Simulation summary

a free-standing (111) film of 5 cation layers cut from polar orthorhombic (Pca21) HfO2, polar axis c, with 2 H2O taken up on each face and 1 × (H⁺ taken off on the positive face and H⁺ added on the negative face) per 45 Å² cell by r2SCAN+rVV10 (remark: not checked against measurements; sensitive to the arrangement of H) -> vacuum level at the polarization's positive face minus that at its negative face -0.33 eV, change in ionisation energy from the bare film (from the bulk band edge, mean of both faces) -1.06 eV
Pca2_1 Hf$_{0.5}$Zr$_{0.5}$O$_2$ (011) slab in vacuum (8 cation layers), polar axis c, Hf and Zr in alternate planes, with 1 × (O replaced by NH) on each face per 37 Å² cell, faces named by its polarization as cut by PBEsol on r2SCAN+rVV10 geometries (remark: not checked against measurements; the film left that phase as it relaxed, and what it became depends on the search; sensitive to the arrangement of H) -> vacuum level at the polarization's positive face minus that at its negative face -0.03 eV